Computed values

crystal & space group & functional & real part of the dielectric function at 633 nm & optical dielectric constant (imaginary part, 633 nm) \\
\hline
tetragonal GaRu5Mo2B2 & No. 127 & r2SCAN meta-GGA & 5.6 & 32 \\